DFT results

4H-SiC(0001̄) with all other surface sites terminated by H, reaction SiH3* + H* → SiH2* + H2(g) (elimination from an adsorbed fragment; the group's H leaves with the other site's H) at two neighbouring top atoms (C-SiH3 and C-H), 0.98 nm² supercell by transition-state theory on r2SCAN+rVV10 (remark: not checked against measurements) → log₁₀(k/s⁻¹) for barrier crossing at 1100 °C -0.3, log₁₀(k/s⁻¹) for barrier crossing at 1350 °C 1.8, log₁₀(k/s⁻¹) for barrier crossing at 1600 °C 3.3
H/Si(110), reaction Si3H8(g) + H* → SiH3* + Si2H6(g) (exchange with a surface group; the molecule's Si atom gives one of its own H atoms to the leaving group, and takes the surface's) at a surface Si atom, 1.25 nm² surface cell by transition-state theory on r2SCAN+rVV10 (remark: not checked against measurements) → log10 k_ads→TS (k in s⁻¹) at 800 °C 3.9
clean (110) surface of InP, reaction Zn(CH3)2(g) → ZnCH3* + CH3* (dissociative adsorption; ZnCH3 goes to the P atom and CH3 to the In atom) at two top atoms that surface each other across a trough (bare In and bare P), 1.47 nm² surface cell by transition-state theory on HSE06-D3(BJ)//r2SCAN+rVV10 (remark: r2SCAN+rVV10 missed its lab check on barriers) → log10 k_ads→TS (k in s⁻¹) at 400 °C 11.6, log10 k_ads→TS (k in s⁻¹) at 550 °C 11.9, log10 k_ads→TS (k in s⁻¹) at 700 °C 12.1
Si(001)-(2×1)-H surface, reaction Si2H6(g) + H* → Si2H5* + H2(g) (exchange with a surface group; the molecule's Si atom gives one of its own H atoms to the leaving group, and takes the surface's) at a surface Ge atom next to Ge, 2.36 nm² surface cell by transition-state theory on ωB97M-V//r2SCAN+rVV10 (remark: not checked against measurements) → log10 k_ads→TS (k in s⁻¹) at 800 °C 3.3, log10 k_ads→TS (k in s⁻¹) at 1000 °C 5.0
α-cristobalite SiO₂(101) slab terminated by 4.9 single Si–OH groups per nm² of surface, etch step (*O)2TiF2 + HF(g) + H2O(g) → (*O)TiF3 + *OH + H2O(g) (HF breaking the Ti-O back bond, with H2O as the proton's relay; once the site has reacted with 1 HF; Ti in place of the reacting Si atom; the site also has a dative bond to *OH), 1.63 nm² surface cell by transition-state theory on r2SCAN+rVV10 (remark: this method missed its lab check on barriers; the products lie above the transition state) → log10 of the elementary-step rate constant in s⁻¹ from the adsorbed state at T = 25 °C 1.8, log10 of the elementary-step rate constant in s⁻¹ from the adsorbed state at T = 250 °C 7.0, log10 of the elementary-step rate constant in s⁻¹ from the adsorbed state at T = 600 °C 9.8
hydroxylated monoclinic HfO₂(1̄11) surface with terminal and bridging OH densities of 2.3 and 2.3 nm⁻², respectively, reaction O-H* + Si(nPr)(OMe)3 → O-Si(nPr)(OMe)2* + MeOH (first ligand exchange), 1.31 nm² surface cell by transition-state theory on HSE06-D3(BJ)//r2SCAN+rVV10 (remark: r2SCAN+rVV10 missed its lab check on barriers; a lower path may exist) → log10 k_ads→TS (k in s⁻¹) at 100 °C 5.5, log10 k_ads→TS (k in s⁻¹) at 200 °C 7.2, log10 k_ads→TS (k in s⁻¹) at 300 °C 8.2, log10 k_ads→TS (k in s⁻¹) at 400 °C 9.0
wurtzite-phase ZnO(0001) ALD starting surface with 5.6 bridging hydroxyls (OH) per nm², reaction O-H* + Sn(OMe)4 → O-Sn(OMe)3* + MeOH (first ligand exchange), 1.08 nm² surface cell by transition-state theory on rev-vdW-DF2//r2SCAN+rVV10 (remark: r2SCAN+rVV10 missed its lab check on barriers; other bonds change too; the polar slab has an unscreened field; the products lie above the transition state) → log10 k_ads→TS (k in s⁻¹) at 100 °C 6.4, log10 k_ads→TS (k in s⁻¹) at 200 °C 7.9, log10 k_ads→TS (k in s⁻¹) at 300 °C 8.9, log10 k_ads→TS (k in s⁻¹) at 400 °C 9.7
otherwise uncovered germanium (001) surface with 2×1 periodicity, reaction PH2* → PH* + H* (decomposition of an adsorbed fragment; the group's H moves to a surface Ge atom that is two bonds from its site, and its P atom bonds to a surface Ge atom that is two bonds from its site) at the two atoms of one dimer (Ge-PH2 and Ge-H), 2.56 nm² surface cell by transition-state theory on rev-vdW-DF2//r2SCAN+rVV10 (remark: r2SCAN+rVV10 missed its lab check on barriers; a bare dimer is flat rather than buckled in some state; a spin crossing wasn't calculated) → log10 of the rate constant in s⁻¹ at 300 °C 1.5, log10 of the rate constant in s⁻¹ at 400 °C 3.1, log10 of the rate constant in s⁻¹ at 500 °C 4.4
otherwise clean (001) surface of Si₀.₂₅Ge₀.₇₅, 2×1 reconstructed, reaction H* + H* → H2(g) (recombinative desorption) at neighbouring atoms of two dimers in one row (Si-H and Si-H), 2.51 nm² surface cell by transition-state theory on RPBE//r2SCAN+rVV10 (remark: r2SCAN+rVV10 missed its lab check on barriers; one random arrangement of the alloy) → log10 of the rate constant in s⁻¹ at 300 °C -2.4, log10 of the rate constant in s⁻¹ at 400 °C -0.1, log10 of the rate constant in s⁻¹ at 500 °C 1.6
H-covered Si(001)-2×1, with one P atom just under the site, reaction H* + H* → H2(g) (recombinative desorption) at neighbouring atoms of two dimers in one row (Si-H and Si-H), 2.36 nm² cell by transition-state theory on RPBE//r2SCAN+rVV10 (remark: r2SCAN+rVV10 missed its lab check on barriers) → log10 of the rate constant in s⁻¹ at 400 °C 3.0, log10 of the rate constant in s⁻¹ at 600 °C 5.5, log10 of the rate constant in s⁻¹ at 800 °C 7.0, log10 of the rate constant in s⁻¹ at 1000 °C 8.0
adsorbate-free Si₀.₇₅Ge₀.₂₅(001)-(2×1) with its in-plane lattice constrained to that of Si (−1.0%), reaction As (adatom) + Si (top layer) → As (top layer) + Si (adatom) (an adatom's exchange into the top layer), 2.36 nm² surface cell by transition-state theory on RPBE//r2SCAN+rVV10 (remark: not checked against measurements; a bare dimer is flat rather than buckled in some state; one random arrangement of the alloy) → log10 of the rate constant in s⁻¹ at 400 °C 3.9, log10 of the rate constant in s⁻¹ at 600 °C 6.0, log10 of the rate constant in s⁻¹ at 800 °C 7.4, log10 of the rate constant in s⁻¹ at 1000 °C 8.3
otherwise H-covered Si(001)-2×1, with one Ga atom just under the site, reaction Cl* + H* → HCl(g) (recombinative desorption) at the two atoms of one dimer (Si-Cl and Si-H), 2.36 nm² cell by transition-state theory on r2SCAN+rVV10 (remark: this method missed its lab check on barriers) → log10 of the rate constant in s⁻¹ at 400 °C -2.9, log10 of the rate constant in s⁻¹ at 600 °C 0.8, log10 of the rate constant in s⁻¹ at 800 °C 3.2, log10 of the rate constant in s⁻¹ at 1000 °C 4.8
non-crystalline InGaZnO₄ with 6.9 surface OH per nm², reaction O-H* + O-Ta(NMe2)4* → (O)2Ta(NMe2)3* + HNMe2 (later ligand exchange; following O-H* + Ta(NMe2)5 → O-Ta(NMe2)4* + HNMe2; the grafted Ta is bonded to two O of the surface), 1.16 nm² surface cell by transition-state theory on r2SCAN+rVV10 (remark: this method missed its lab check on barriers; a higher saddle may lie on the way; one patch of a glass that a learned potential made; the products lie above the transition state) → log10 of the rate constant in s⁻¹ at 100 °C 0.1, log10 of the rate constant in s⁻¹ at 200 °C 2.6, log10 of the rate constant in s⁻¹ at 300 °C 4.2, log10 of the rate constant in s⁻¹ at 400 °C 5.4
clean (1̄11)-oriented slab of monoclinic ZrO₂, ligand transfer O* + NbCl5 → O-NbCl4* + Cl*, which hands Cl to a top Zr atom (originally bonded to 6 O), 1.33 nm² surface cell by transition-state theory on RPBE//r2SCAN+rVV10 (remark: not checked against measurements; a higher saddle may lie on the way) → log10 k_ads→TS (s⁻¹) at 150 °C, adsorbed state as reactant 9.3, log10 k_ads→TS (s⁻¹) at 250 °C, adsorbed state as reactant 9.9, log10 k_ads→TS (s⁻¹) at 350 °C, adsorbed state as reactant 10.3
β-Si₃N₄(0001) surface with 6.0 NH₂ groups and 6.0 NH groups per nm², etch step (*N)2(*NH)Si(SH) + HF(g) + H2O(g) → (*N)2(*NH)SiF + H2O(g) + H2S(g) (HF replacing SH, with H2O as the proton's relay), 1.50 nm² surface cell by transition-state theory on HSE06-D3(BJ)//r2SCAN+rVV10 with a ωB97M-V cluster correction (remark: r2SCAN+rVV10 missed its lab check on barriers; a barrierless path may exist; a higher saddle may lie on the way; a lower adsorbed state, with the proton already passed, may exist) → log10 of the elementary-step rate constant in s⁻¹ from the adsorbed state at T = 25 °C -16.3, log10 of the elementary-step rate constant in s⁻¹ from the adsorbed state at T = 250 °C -4.0, log10 of the elementary-step rate constant in s⁻¹ from the adsorbed state at T = 600 °C 2.6
H-precovered Si₀.₇₅Ge₀.₂₅(001)-(2×1), reaction site excepted, under −1.0% epitaxial strain to match Si, reaction Ge2H6(g) → GeH3* + GeH3* (dissociative adsorption; GeH3 goes to the Ge atom and GeH3 to the Si atom) at the two atoms of one dimer (bare Si and bare Ge), 2.36 nm² surface cell by transition-state theory on ωB97M-V//r2SCAN+rVV10 (remark: r2SCAN+rVV10 missed its lab check on barriers; one random arrangement of the alloy) → log10 k_ads→TS (k in s⁻¹) at 800 °C 8.1, log10 k_ads→TS (k in s⁻¹) at 1000 °C 8.8
otherwise uncovered germanium (001) surface with 2×1 periodicity, reaction SiH2* → SiH* + H* (decomposition of an adsorbed fragment; the group's H moves to a surface Ge atom that is bonded to its site) bridging neighbouring atoms of two dimers in one row (Ge and Sn), 2.56 nm² surface cell by transition-state theory on rev-vdW-DF2//r2SCAN+rVV10 (remark: r2SCAN+rVV10 missed its lab check on barriers; the surface rearranged as it relaxed) → log₁₀ of the first-order rate constant for crossing the barrier from the start of the path, in s⁻¹, at 300 °C 6.4, log₁₀ of the first-order rate constant for crossing the barrier from the start of the path, in s⁻¹, at 400 °C 7.4, log₁₀ of the first-order rate constant for crossing the barrier from the start of the path, in s⁻¹, at 500 °C 8.2